Simulation summary

Within PBEsol, neutral Ge$_{Sb}$ (next to 6 Te) in a sheet of GeSb$_{2}$Se$_{2}$Te$_{2}$ (supercell of 28 atoms) (remark: doubtful) is found to have a work function φ of 5.68 eV. The (11-20) facet of In$_{2}$NP (space group No. 156) (3.9-Å-thick slab) was studied in LDA (remark: doubtful: it includes the strain energy of another functional's geometry), where its surface formation energy equals 0.49 J m⁻². A nanosheet of WSSe (space group No. 160) (3-layer) was studied in LDA (remark: doubtful), where its electron affinity (EA) equals 5.29 eV. The (100) facet of InBAsP (space group No. 31) (3.7-Å-thick slab) was studied in HSE06@PBE, where its electron affinity (EA) equals 3.84 eV. Within PBEsol, the (010) surface of Y2Al2GeSi (space group Amm2) (4.0 Å film) (remark: doubtful) is found to have a density of states within about 0.2 eV of the Fermi energy of 0.478 states/eV per atom. A nanosheet of Y$_{4}$C$_{4}$IBr$_{3}$ was studied in PBE (remark: doubtful), where its density of states within about 0.4 eV of the Fermi energy equals 0.239 states/eV per atom. Within PBE, the (100) surface of Mn2GaSi (space group Pmn21) (7.7 Å film) (remark: doubtful) is found to have a density of states within about 0.2 eV of the Fermi energy of 0.587 states/eV per atom and a spin polarization around the Fermi energy of -46.83 %. Within LDA, the (010) facet of Pt$_{2}$GeSi (space group No. 11) (7.3-Å-thick slab) (remark: doubtful: it includes the strain energy of another functional's geometry) is found to have a surface formation energy of 1.76 J m⁻². Within rev-vdW-DF2, Ga substituting for Sn in SnGeSe4 (space group P-3m1) (1 in 4) is found to have a unit-cell edge length a of 3.764 Å, a lattice parameter c of 11.46 Å, a mean dopant-site bond length (CN = 6) of 2.627 Å and a per-atom volume change ΔV/V$_{0}$ of -3.812 %. Within LDA, NiMnP (space group No. 62) is found to have a total magnetic moment per atom of 0.71 μB per atom. Within HSE06@PBE, AlInPAs (space group No. 160) is found to have a calculated width of the largest electronic gap close to E$_{F}$ of 1.980 eV and a calculated E$_{gap}$ (HOMO-LUMO) of 1.980 eV. The (001) facet of rutile VO$_{2}$ (4.2-Å-thick slab) was studied in SevenNet-0 (machine-learned potential), where its surface formation energy equals 1.42 J m⁻².